Calculations on melt-quenched amorphous AlSiBOxNy (Al:Si:B = 74:19:7, O:N = 56:44) with r2SCAN (remark: a learned potential made the glass) yield a DC dielectric constant of 9.324. Calculations on amorphous Sn8Se92 with r2SCAN+rVV10 (remark: a learned potential made the glass) yield an average Z*(Se) of -0.24 e and an average Z*(Sn) of 2.81 e. Calculations on a-Zr0.7Ta0.14Si0.16 with r2SCAN (remark: a learned potential made the glass) yield an isochoric specific heat capacity from harmonic phonons at 500 K of 0.261 kJ/(kg K) and an isochoric specific heat capacity from harmonic phonons at 600 K of 0.262 kJ/(kg K). Calculations on amorphous Zn54Ga46 oxide with r2SCAN+rVV10 (remark: a learned potential made the glass) yield a ρ of 5.300 g/cm³, a Young's modulus of 97.596 GPa, a mean coordination of the cations of 4.245, a mean bond length ⟨d⟩ of 1.928 angstrom and an E_form of -1.784 eV per atom. With r2SCAN, we obtain for melt-quenched amorphous Si0.48Mg0.39Ta0.13O1.675 (remark: a learned potential made the glass) a calculated energy gap including band tails of 3.828 eV. With r2SCAN with HSE06's shift, we obtain for melt-quenched amorphous Hf0.81Ba0.19O1.81 (remark: a learned potential made the glass) a calculated Tauc gap of 5.535 eV and an index of refraction (n) for 633 nm light of 2.010. With r2SCAN, we obtain for amorphous Ni71Hf15Al14 (remark: a learned potential made the glass; some cells are partly ordered) a ρ of 9.66 g/cm³. With r2SCAN+rVV10, we obtain for melt-quenched amorphous As0.18P0.09Te0.21Se0.52 (remark: a learned potential made the glass) an isochoric specific heat capacity from harmonic phonons at 500 K of 0.291 kJ/(kg K) and an isochoric specific heat capacity from harmonic phonons at 600 K of 0.292 kJ/(kg K).